Simulation summary

| Compound | Symmetry | Theory | Result |
|---|---|---|---|
| SrCaHf2O6 | Pmc21 | r2SCAN | elastic tensor component C11 310 GPa; elastic tensor component C12 95.0 GPa; elastic tensor component C13 93.4 GPa; elastic tensor component C22 281 GPa; elastic tensor component C23 120 GPa; elastic tensor component C33 298 GPa |
| Ba2MoO3F4 | Cc | r2SCAN | elastic tensor component C46 2.7 GPa |
| TiFeIrAl | F-43m | r2SCAN | elastic tensor component C11 415 GPa; elastic tensor component C12 139 GPa; elastic tensor component C44 150 GPa |
| MgHg3Te4 | Pmn21 | r2SCAN+rVV10 and r2SCAN | elastic tensor component C11 58.8 GPa; elastic tensor component C12 35.8 GPa; elastic tensor component C13 28.5 GPa; elastic tensor component C22 58.7 GPa; elastic tensor component C23 28.4 GPa; elastic tensor component C33 72.0 GPa |